Q: What does optB88-vdW give for fluorite-type SrCl2 (space group Fm-3m)?
A: The direction-averaged hole mass mh (harmonic mean) is 1.054 m_e.